Formula; Symmetry; Theory; Result
barium silver sulfide Ba2Ag2S3; C2/m, no. 12; r²SCAN+rVV10; "E_hull 44 meV/atom; cohesion energy 4.28 eV/atom; crystallographic density D_x 5.55 g/cm3"
yttrium telluride Y5Te6; C2/m, no. 12; r²SCAN+rVV10; "C44 45.8 GPa; C55 47.6 GPa; C66 33.5 GPa; C15 -21.0 GPa; C25 18.6 GPa; C35 -1.2 GPa"
FeNi4Rh4 intermetallic; I4/mmm, no. 139; r²SCAN; "ε_1 at 633 nm -17; imaginary part of the relative permittivity at 633 nm 30"
La5CoIn2; Pbam; r²SCAN; "C11 41.4 GPa; C12 35.8 GPa; C13 32.7 GPa; C22 62.1 GPa; C23 33.5 GPa; C33 66.0 GPa"
Y6AuZn2 intermetallic; Immm, no. 71; r²SCAN; "ε_1 at 633 nm -6.2; imaginary part of the relative permittivity at 633 nm 16"
Ga1 O2 P1 S2; P1, no. 1; r²SCAN; "effective mass of electrons at an angle of 17° to [111] 0.43 m₀; effective mass of electrons at an angle of 22° to [10−1] 2.0 m₀; conduction-band effective mass at 14° to the b direction 2.9 m₀"
YAu4 intermetallic; I4/m, no. 87; r²SCAN; C16 -7.6 GPa
Mg4Pd5Ag; P4/mmm; r²SCAN; "CIELAB lightness 83; redness (a*) 0.00; CIELAB b* (+ yellow, − blue) 7; chroma C* 7"